{"compound": "amorphous InGaZnO4 of low density (5.24 g/cm³)", "system": "O atom (bonded to 1 In, 1 Ga and 1 Zn at 1.82 to 2.11 Å), defect-free, quenched sample 6", "method": "LAK on r²SCAN geometries", "remark": "such values missed their lab check; a learned potential made the glass", "quadrupole coupling C_Q of ¹⁷O [MHz]": 2.97}
{"compound": "amorphous In-Ga-Zn oxide (In:Ga:Zn = 1:4:1)", "system": "O atom (bonded to 3 Ga; 2.81 Å from the defect) at interstitial H (charge -1; as H on metal; nearest metals Ga at 1.6 Å, Ga at 2.9 Å, Ga at 3.1 Å, In at 3.2 Å and In at 3.2 Å)", "method": "DFT (r2SCAN)", "remark": "such values missed their lab check; a learned potential made the glass; usually not the lowest form at this charge; includes a lasting rearrangement of the glass; the sign means little, as η is near 1", "quadrupole coupling C_Q of ¹⁷O [MHz]": 5.03, "field-gradient asymmetry η": 0.98}
{"compound": "a-InGaZnO (In:Ga:Zn = 10:1:1)", "system": "O atom (bonded to 4 In; 3.25 Å from the defect) at an O vacancy holding one H (charge -1; as H on metal; the missing O was bonded to 4 In; nearest metals In at 1.7 Å, In at 1.9 Å, In at 2.2 Å, In at 3.1 Å and In at 3.7 Å)", "method": "DFT (r2SCAN)", "remark": "such values missed their lab check; a learned potential made the glass; it may ionize in a larger cell; metals trap two of the electrons, and in HSE06 such forms are almost never as stable as charge +1", "quadrupole coupling C_Q of ¹⁷O [MHz]": -1.95, "field-gradient asymmetry η": 0.85}
{"compound": "a-InGaZnO (In:Ga:Zn = 5:1:3)", "system": "O atom (bonded to 2 In and 2 Zn; 3.29 Å from the defect) at an O vacancy (charge 0; the missing O was bonded to 1 Ga and 2 Zn; nearest metals Ga at 1.6 Å, Zn at 1.7 Å, Zn at 1.8 Å, In at 3.0 Å and Ga at 3.4 Å)", "method": "LAK on r²SCAN geometries", "remark": "such values missed their lab check; a learned potential made the glass", "quadrupole coupling C_Q of ¹⁷O [MHz]": -1.51}
{"compound": "a-InGaO (In:Ga = 3:1)", "system": "O atom (bonded to 4 In; to 3 In without the defect; 3.73 Å from the defect) at an O vacancy holding one H (charge -1; as H on metal; the missing O was bonded to 2 In and 1 Ga; nearest metals In at 2.0 Å, In at 2.0 Å, In at 3.4 Å, In at 3.4 Å and In at 3.5 Å)", "method": "DFT (r2SCAN)", "remark": "such values missed their lab check; a learned potential made the glass; metals trap two of the electrons, and in HSE06 such forms are almost never as stable as charge +1", "quadrupole coupling C_Q of ¹⁷O [MHz]": -1.33, "field-gradient asymmetry η": 0.36}
{"compound": "a-InGaZnO (In:Ga:Zn = 3:1:2)", "system": "O atom (bonded to 3 In; 3.37 Å from the defect) at interstitial H (charge -1; as a hydroxyl; nearest metals Zn at 2.4 Å, Zn at 2.4 Å, Zn at 2.5 Å, In at 2.8 Å and In at 2.9 Å)", "method": "HSE06 on r²SCAN geometries", "remark": "such values missed their lab check; a learned potential made the glass; metals trap two of the electrons, and in HSE06 such forms are almost never as stable as charge +1", "quadrupole coupling C_Q of ¹⁷O [MHz]": 4.78}
{"compound": "a-InGaZnO (In:Ga:Zn = 4:1:1)", "system": "O atom (bonded to 4 In; 2.88 Å from the defect) at an O vacancy holding one H (charge +1; as H on metal; the missing O was bonded to 3 In and 1 Zn; nearest metals Zn at 1.9 Å, In at 2.1 Å, In at 2.2 Å, In at 2.4 Å and In at 3.6 Å)", "method": "DFT (r2SCAN)", "remark": "such values missed their lab check; a learned potential made the glass", "quadrupole coupling C_Q of ¹⁷O [MHz]": 1.35, "field-gradient asymmetry η": 0.61}
{"compound": "a-InGaZnO (In:Ga:Zn = 1:2:1)", "system": "O atom (bonded to 1 In and 2 Ga; 3.92 Å from the defect) at interstitial H (charge +1; as a hydroxyl; nearest metals Ga at 2.5 Å, In at 2.7 Å, Zn at 2.7 Å, In at 2.9 Å and Ga at 2.9 Å)", "method": "LAK on r²SCAN geometries", "remark": "such values missed their lab check; a learned potential made the glass", "quadrupole coupling C_Q of ¹⁷O [MHz]": 5.45}
{"compound": "amorphous Ga2O3", "system": "O atom (bonded to 4 Ga; 3.16 Å from the defect) at an O vacancy holding one H (charge +1; as H on metal; the missing O was bonded to 3 Ga; nearest metals Ga at 1.7 Å, Ga at 1.9 Å, Ga at 2.1 Å, Ga at 3.3 Å and Ga at 3.4 Å)", "method": "HSE06 on r²SCAN geometries", "remark": "such values missed their lab check; a learned potential made the glass", "quadrupole coupling C_Q of ¹⁷O [MHz]": 2.70}
{"compound": "a-InGaZnO (In:Ga:Zn = 2:1:1)", "system": "O atom (bonded to 2 In and 1 Ga; 2.77 Å from the defect) at interstitial H (charge -1; as H on metal; nearest metals Zn at 1.6 Å, In at 2.1 Å, Ga at 2.7 Å, Zn at 2.8 Å and In at 3.2 Å)", "method": "DFT (r2SCAN)", "remark": "such values missed their lab check; a learned potential made the glass; usually not the lowest form at this charge", "quadrupole coupling C_Q of ¹⁷O [MHz]": 4.23, "field-gradient asymmetry η": 0.33}
{"compound": "a-InGaZnO (In:Ga:Zn = 2:2:1)", "system": "O atom (bonded to 2 In and 1 Ga; 3.15 Å from the defect) at interstitial H (charge -1; as H on metal; nearest metals In at 1.9 Å, In at 1.9 Å, Zn at 3.0 Å, Ga at 3.3 Å and In at 3.4 Å)", "method": "LAK on r²SCAN geometries", "remark": "such values missed their lab check; a learned potential made the glass; usually not the lowest form at this charge", "quadrupole coupling C_Q of ¹⁷O [MHz]": 2.46}
{"compound": "a-InGaZnO (In:Ga:Zn = 5:1:6)", "system": "O atom (bonded to 2 In and 1 Ga; 2.87 Å from the defect) at an O vacancy holding two H (charge +2; as one H on metal and a hydroxyl; the missing O was bonded to 1 In, 1 Ga and 1 Zn; nearest metals Zn at 1.7 Å, Ga at 2.0 Å, In at 2.8 Å, Zn at 3.3 Å and Zn at 3.3 Å)", "method": "LAK on r²SCAN geometries", "remark": "such values missed their lab check; a learned potential made the glass", "quadrupole coupling C_Q of ¹⁷O [MHz]": 4.07}
{"compound": "amorphous In-Ga-Zn oxide (In:Ga:Zn = 3:2:1)", "system": "O atom (bonded to 3 In; to 4 In without the defect; 2.37 Å from the defect) at an O vacancy holding one H (charge +1; as H on metal; the missing O was bonded to 2 In and 1 Zn; nearest metals In at 1.9 Å, Zn at 2.3 Å, In at 2.6 Å, Ga at 2.9 Å and Ga at 3.3 Å)", "method": "DFT (r2SCAN)", "remark": "such values missed their lab check; a learned potential made the glass; includes a lasting rearrangement of the glass", "quadrupole coupling C_Q of ¹⁷O [MHz]": 4.41, "field-gradient asymmetry η": 0.14}
{"compound": "amorphous In-Ga-Zn oxide (In:Ga:Zn = 1:1:2)", "system": "O atom (bonded to 3 In and 1 Zn; 2.73 Å from the defect) at interstitial H (charge -1; as H on metal; nearest metals Zn at 1.7 Å, In at 1.9 Å, Zn at 2.7 Å, Ga at 2.9 Å and Zn at 3.4 Å)", "method": "DFT (r2SCAN)", "remark": "such values missed their lab check; a learned potential made the glass; usually not the lowest form at this charge; includes a lasting rearrangement of the glass", "quadrupole coupling C_Q of ¹⁷O [MHz]": -1.36, "field-gradient asymmetry η": 0.75}
{"compound": "a-InGaO (In:Ga = 1:1)", "system": "O atom (bonded to 1 In and 3 Ga; 2.67 Å from the defect) at interstitial H (charge +1; as a hydroxyl; nearest metals Ga at 2.4 Å, Ga at 2.5 Å, In at 2.5 Å, In at 2.6 Å and Ga at 3.1 Å)", "method": "HSE06 on r²SCAN geometries", "remark": "such values missed their lab check; a learned potential made the glass", "quadrupole coupling C_Q of ¹⁷O [MHz]": 2.39}
{"compound": "amorphous In2O3", "system": "O atom (bonded to 4 In; 2.76 Å from the defect) at an O vacancy holding one H (charge +1; as H on metal; the missing O was bonded to 4 In; nearest metals In at 2.0 Å, In at 2.5 Å, In at 2.6 Å, In at 3.0 Å and In at 3.7 Å)", "method": "LAK on r²SCAN geometries", "remark": "such values missed their lab check; a learned potential made the glass", "quadrupole coupling C_Q of ¹⁷O [MHz]": 3.26}
{"compound": "amorphous In-Ga-Zn oxide (In:Ga:Zn = 2:1:3)", "system": "O atom (bonded to 1 In, 1 Ga and 2 Zn; 3.90 Å from the defect) at interstitial H (charge -1; as a hydroxyl; nearest metals In at 2.5 Å, Zn at 2.7 Å, In at 2.8 Å, In at 2.8 Å and In at 3.1 Å)", "method": "LAK on r²SCAN geometries", "remark": "such values missed their lab check; a learned potential made the glass; it may ionize in a larger cell; metals trap two of the electrons, and in HSE06 such forms are almost never as stable as charge +1; includes a lasting rearrangement of the glass", "quadrupole coupling C_Q of ¹⁷O [MHz]": 4.24}
{"compound": "a-InGaZnO (In:Ga:Zn = 3:1:1)", "system": "O atom (bonded to 4 In at 2.15 to 2.30 Å), defect-free, melt-quenched sample 2", "method": "LAK on r²SCAN geometries", "remark": "such values missed their lab check; a learned potential made the glass", "quadrupole coupling C_Q of ¹⁷O [MHz]": 3.35}
{"compound": "a-InZnO (In:Zn = 5:1)", "system": "O atom (bonded to 3 In at 2.07 to 2.16 Å), defect-free, melt-quenched sample 2", "method": "r²SCAN with semicore states", "remark": "such values missed their lab check; a learned potential made the glass", "quadrupole coupling C_Q of ¹⁷O [MHz]": 6.05}
{"compound": "a-InGaZnO (In:Ga:Zn = 2:1:2)", "system": "O atom (bonded to 1 In, 1 Ga and 1 Zn; 2.89 Å from the defect) at an O vacancy (charge 0; the missing O was bonded to 1 In, 1 Ga and 1 Zn; nearest metals Zn at 1.7 Å, In at 1.8 Å, Ga at 2.4 Å, Zn at 2.9 Å and In at 3.2 Å)", "method": "HSE06 on r²SCAN geometries", "remark": "such values missed their lab check; a learned potential made the glass", "quadrupole coupling C_Q of ¹⁷O [MHz]": 4.88}
{"compound": "a-InZnO (In:Zn = 1:1)", "system": "O atom (bonded to 4 Zn; 2.96 Å from the defect) at an O vacancy holding one H (charge +1; as H on metal; the missing O was bonded to 2 In and 1 Zn; nearest metals Zn at 1.9 Å, In at 1.9 Å, In at 2.1 Å, Zn at 3.4 Å and Zn at 3.5 Å)", "method": "DFT (r2SCAN)", "remark": "such values missed their lab check; a learned potential made the glass", "quadrupole coupling C_Q of ¹⁷O [MHz]": -1.70, "field-gradient asymmetry η": 0.72}